Formula & Space group & Case & Theory & Remark & Result \\
\hline
single Br_Si defect 0.4 Å beneath the Si-terminated NbSi$_{2}$(10$\bar{1}$2) surface & - & Br relaxes off the site & rev-vdW-DF2 & this method missed its lab check on pure metals & substitutional formation energy E$_{f}$ (μ_Br from gaseous HBr minus 1/2 H$_{2}$, μ_Si from bulk solid Si) -1.28 eV; energy change on moving the impurity to this site from an equivalent site 4.1 Å below the surface -3.95 eV \\
monoclinic InGaZnO$_{4}$ (indium gallium zinc oxide) & P2/m, monoclinic & Li-for-Zn substitution next to the F interstitial, with its cations ordered, in its lowest form at each charge & r²SCAN & the supercell may bias an open shell's anisotropy; not checked against measurements & algebraically smallest eigenvalue of P$_{ij}$, the elastic dipole tensor, in the -1 charge state with E$_{F}$ at the valence-band edge (positive if the crystal expands) 0.1 eV; middle of the three eigenvalues of the elastic dipole P, charge state q = -1, Fermi level pinned at the VBM, P > 0 for expansion 10.5 eV; largest elastic dipole eigenvalue at charge -1, Fermi energy at the valence-band maximum (positive if the lattice expands) 12.0 eV \\
amorphous Zn2SiO4 & - & reaction Zn-O + H2O → Zn-OH + H-O of one molecule with one Zn-O bond, at one 1.9 Å bond picked as typical, with the attacked Zn bonded to 4 O, and the leaving O to 1 Si and 2 Zn at angles of 113° and 119° to the bond & r2SCAN on r2SCAN+rVV10 geometries & the same calculation in r2SCAN+rVV10 missed its lab check on reaction energies; a learned potential made the glass; other bonds change too; the search is unsure in glasses with a metal; the attacked bond doesn't fully break; includes a lasting rearrangement of the glass & energy of the product minus that of the free molecule plus the empty glass 0.95 eV \\
amorphous SiO$_{2}$ surface with an OH density of 4.1 nm⁻² & - & reaction O-[C3H9Si]* + HfCpCl3 → O-Hf(C5H5)Cl2* + [C3H9Si]Cl (HfCpCl3 = trichloro(cyclopentadienyl)hafnium) at a full inhibitor layer of (dimethylamino)trimethylsilane (bound by SiMe3(NMe2) + H* → SiC3H9* + C2H7N; 2.8 per nm²), less one molecule per cell,, 1.45 nm² cell, gas at 10 Pa & transition-state theory on HSE06-D3(BJ)//r2SCAN+rVV10 & not checked against measurements; one patch of a glass that a learned potential made; the slab has a lower form; with estimated vibrations & base-10 logarithm of the unimolecular rate constant from the adsorbed state in s⁻¹ at 250 °C -7.5 \\